Q: What does HSE06 + spin-orbit coupling give for CaSr2AsN [Imma, no. 74]?
A: The undoped carriers of each sign (600 K) is 4.1e+14 per cm³ and the undoped carriers of each sign (900 K) is 3.2e+16 per cm³.

Task: estimate the HSE06 + spin-orbit coupling result for rhombohedral Sb2Se3 [R-3m].
Answer: undoped carriers of each sign (300 K) 3.3e+16 per cm³, undoped carriers of each sign (600 K) 8.2e+17 per cm³ and undoped carriers of each sign (900 K) 4.2e+18 per cm³

Task: estimate the HSE06 + spin-orbit coupling result for Pd4Hf3As4 [Pm, no. 6].
Answer: undoped carriers of each sign (300 K) 1.7e+20 per cm³, undoped carriers of each sign (600 K) 2e+20 per cm³ and undoped carriers of each sign (900 K) 2.6e+20 per cm³

Task: estimate the r2SCAN + spin-orbit coupling result for MgCaBaTe3 [Cmcm, no. 63].
Answer: undoped carriers of each sign (900 K) 1.9e+15 per cm³

Task: estimate the r2SCAN + spin-orbit coupling result for AuS [C2/m, no. 12] (remark: The undoped crystal's own electrons and holes change the coefficient by 10 μV/K or more up to 10¹⁸ per cm³ at 600 K and up to 10¹⁹ at 900 K, and the second set's often at heavier doping and lower temperature too. Those values, of which some even have their sign reversed, hang on the gap, and on giving electrons and holes the same relaxation time. r2SCAN usually makes a gap too narrow. HSE06 gives these bands a gap of 1.00 eV).
Answer: undoped carriers of each sign (300 K) 6.2e+14 per cm³, undoped carriers of each sign (600 K) 4.5e+17 per cm³ and undoped carriers of each sign (900 K) 5.4e+18 per cm³

Task: estimate the HSE06 hybrid DFT result for NdKTe2 [R-3m, no. 166].
Answer: undoped carriers of each sign (900 K) 1.1e+15 per cm³

Q: What does r2SCAN + spin-orbit coupling give for PtScP [Pnma, no. 62] (remark: The undoped crystal's own electrons and holes change the coefficient by 10 μV/K or more up to 10²⁰ per cm³ at 300 K, up to 10²¹ at 600 K and up to 10²¹ at 900 K, and the second set's often at heavier doping and lower temperature too. Those values, of which some even have their sign reversed, hang on the overlap, and on giving electrons and holes the same relaxation time. r2SCAN can close a real gap. HSE06 gives these bands no gap)?
A: The undoped carriers of each sign (300 K) is 1e+20 per cm³, the undoped carriers of each sign (600 K) is 1.5e+20 per cm³ and the undoped carriers of each sign (900 K) is 2.4e+20 per cm³.

Q: What does r2SCAN + spin-orbit coupling give for In2GeSe4 [C2/m, no. 12] (remark: The undoped crystal's own electrons and holes change the coefficient by 10 μV/K or more up to 10¹⁹ per cm³ at 600 K and up to 10²⁰ at 900 K, and the second set's often at heavier doping and lower temperature too. Those values, of which some even have their sign reversed, hang on the gap, and on giving electrons and holes the same relaxation time. r2SCAN usually makes a gap too narrow. HSE06 gives these bands a gap of 0.56 eV)?
A: The undoped carriers of each sign (300 K) is 6.1e+16 per cm³, the undoped carriers of each sign (600 K) is 3.5e+18 per cm³ and the undoped carriers of each sign (900 K) is 1.9e+19 per cm³.

Task: estimate the HSE06 + spin-orbit coupling result for costibite CoSbS [Pmn21].
Answer: undoped carriers of each sign (300 K) 2.4e+14 per cm³, undoped carriers of each sign (600 K) 2.4e+17 per cm³ and undoped carriers of each sign (900 K) 3.6e+18 per cm³

Task: estimate the HSE06 + spin-orbit coupling result for CdBa2As2 [Cmc2_1, no. 36].
Answer: undoped carriers of each sign (600 K) 7.1e+14 per cm³ and undoped carriers of each sign (900 K) 4.6e+16 per cm³

Q: What does r2SCAN + spin-orbit coupling give for Cu2MgSnSe4 [I-42m] (remark: The undoped crystal's own electrons and holes change the coefficient by 10 μV/K or more up to 10¹⁸ per cm³ at 300 K, up to 10¹⁹ at 600 K and up to 10²⁰ at 900 K, and the second set's often at heavier doping and lower temperature too. Those values, of which some even have their sign reversed, hang on the gap, and on giving electrons and holes the same relaxation time. r2SCAN usually makes a gap too narrow. HSE06 gives these bands a gap of 0.91 eV)?
A: The undoped carriers of each sign (300 K) is 9e+16 per cm³, the undoped carriers of each sign (600 K) is 2.1e+18 per cm³ and the undoped carriers of each sign (900 K) is 9.4e+18 per cm³.

Task: estimate the HSE06 + spin-orbit coupling result for InSe3 [P1, no. 1].
Answer: undoped carriers of each sign (900 K) 3.2e+16 per cm³

Q: What does r2SCAN + spin-orbit coupling give for AgAsTeO6 [P-31c] (remark: The undoped crystal's own electrons and holes change the coefficient by 10 μV/K or more up to 10¹⁸ per cm³ at 600 K and up to 10¹⁹ at 900 K, and the second set's often at heavier doping and lower temperature too. Those values, of which some even have their sign reversed, hang on the gap, and on giving electrons and holes the same relaxation time. r2SCAN usually makes a gap too narrow. HSE06 gives these bands a gap of 2.06 eV)?
A: The undoped carriers of each sign (600 K) is 6e+16 per cm³ and the undoped carriers of each sign (900 K) is 1.5e+18 per cm³.

Task: estimate the HSE06 + spin-orbit coupling result for Sb2OTe2 [C2/m].
Answer: undoped carriers of each sign (300 K) 4.5e+16 per cm³, undoped carriers of each sign (600 K) 4.1e+18 per cm³ and undoped carriers of each sign (900 K) 2.2e+19 per cm³

Task: estimate the r2SCAN + spin-orbit coupling result for cubic WO3 (remark: The undoped crystal's own electrons and holes change the coefficient by 10 μV/K or more up to 10¹⁸ per cm³ at 600 K and up to 10²⁰ at 900 K, and the second set's often at heavier doping and lower temperature too. Those values, of which some even have their sign reversed, hang on the gap, and on giving electrons and holes the same relaxation time. r2SCAN usually makes a gap too narrow. HSE06 gives these bands a gap of 1.51 eV).
Answer: undoped carriers of each sign (600 K) 1.7e+17 per cm³ and undoped carriers of each sign (900 K) 3.8e+18 per cm³

Task: estimate the HSE06 + spin-orbit coupling result for MgAs2 [I4_122, no. 98].
Answer: undoped carriers of each sign (900 K) 2.3e+15 per cm³

Q: What does r2SCAN + spin-orbit coupling give for WMo3Te2S6 [P-6m2] (remark: The undoped crystal's own electrons and holes change the coefficient by 10 μV/K or more up to 10²⁰ per cm³ at 300 K, up to 10²⁰ at 600 K and up to 10²¹ at 900 K, and the second set's often at heavier doping and lower temperature too. Those values, of which some even have their sign reversed, hang on the overlap, and on giving electrons and holes the same relaxation time. r2SCAN can close a real gap)?
A: The undoped carriers of each sign (300 K) is 1.2e+20 per cm³, the undoped carriers of each sign (600 K) is 1.8e+20 per cm³ and the undoped carriers of each sign (900 K) is 2.5e+20 per cm³.

Task: estimate the HSE06 + spin-orbit coupling result for CuGa3P2Se2 [P-4m2].
Answer: undoped carriers of each sign (900 K) 3.2e+15 per cm³

Task: estimate the r2SCAN + spin-orbit coupling result for Sr2CaP4 [Fdd2] (remark: The undoped crystal's own electrons and holes change the coefficient by 10 μV/K or more up to 10¹⁸ per cm³ at 900 K, and the second set's often at heavier doping and lower temperature too. Those values hang on the gap, and on giving electrons and holes the same relaxation time. r2SCAN usually makes a gap too narrow. HSE06 gives these bands a gap of 1.50 eV).
Answer: undoped carriers of each sign (600 K) 5.7e+15 per cm³ and undoped carriers of each sign (900 K) 4.2e+17 per cm³

Task: estimate the HSE06 + spin-orbit coupling result for hexagonal Na3P.
Answer: undoped carriers of each sign (600 K) 1.1e+15 per cm³ and undoped carriers of each sign (900 K) 7.7e+16 per cm³

Task: estimate the HSE06 + spin-orbit coupling result for Pd3NiS4 [P4_2/m, no. 84].
Answer: undoped carriers of each sign (600 K) 3e+15 per cm³ and undoped carriers of each sign (900 K) 2.2e+17 per cm³

Task: estimate the r2SCAN + spin-orbit coupling result for MgCdZn2Te4 [I-42m].
Answer: undoped carriers of each sign (900 K) 1.1e+15 per cm³

Task: estimate the r2SCAN + spin-orbit coupling result for InZnBiS4 [Imma, no. 74] (remark: The undoped crystal's own electrons and holes change the coefficient by 10 μV/K or more up to 10¹⁹ per cm³ at 900 K, and the second set's often at heavier doping and lower temperature too. Those values hang on the gap, and on giving electrons and holes the same relaxation time. r2SCAN usually makes a gap too narrow. HSE06 gives these bands a gap of 1.20 eV).
Answer: undoped carriers of each sign (600 K) 2.8e+16 per cm³ and undoped carriers of each sign (900 K) 7e+17 per cm³

Q: What does HSE06 + spin-orbit coupling give for SnAg2BaSe2S2 [C2, no. 5]?
A: The undoped carriers of each sign (600 K) is 2.7e+14 per cm³ and the undoped carriers of each sign (900 K) is 2.1e+16 per cm³.